Formula, Symmetry, Case, Method, Result, experiment
Ta2Si, "I4/mcm, no. 140", "Ir_Si, 1 of 8 replaced", r2SCAN meta-GGA, unit cell dimension a 6.210 Å; length of lattice vector c 5.046 Å; average nearest-neighbor distance at the 10-coordinate dopant site 2.632 Å; change in average atomic volume 1.308 %, -
bixbyite La2O3, -, -, r2SCAN meta-GGA, unit cell dimension a 11.37 Å, "a = 11.414 Å (cubic, X-ray powder diffraction)"
BaPtBi, "P-6m2, no. 187", "K_Ba, 1 of 8 replaced", r2SCAN meta-GGA, unit cell dimension a 4.717 Å; length of lattice vector c 4.879 Å; average nearest-neighbor distance at the 12-coordinate dopant site 3.698 Å; change in average atomic volume -0.122 %, -
ordered AuBr0.5I0.5, -, "Cl_I in a sheet, 1 of 9 replaced", r2SCAN meta-GGA, unit cell dimension a 5.935 Å; length of lattice vector b 6.149 Å; thickness excluding van der Waals radii 4.231 Å; average nearest-neighbor distance at the 2-coordinate dopant site 2.356 Å; relative change in area per atom -0.475 %, -
HfTi3Si2C6, P3m1, -, r2SCAN meta-GGA, unit cell dimension a 3.286 Å; length of lattice vector c 16.19 Å, -
ScCrO4, I41/amd, "W substituting for Cr, 1 in 6", r2SCAN meta-GGA, unit cell dimension a 6.782 Å; length of lattice vector c 6.190 Å; average nearest-neighbor distance at the 4-coordinate dopant site 1.761 Å; change in average atomic volume 2.409 %, -
ordered Hg0.25Zn0.75Se0.5Te0.5, "P3m1, no. 156", -, r2SCAN meta-GGA, unit cell dimension a 4.231 Å; length of lattice vector c 14.05 Å, -
Zn3Se2Te, "P3m1, no. 156", -, r2SCAN meta-GGA, unit cell dimension a 4.118 Å; length of lattice vector c 10.06 Å, -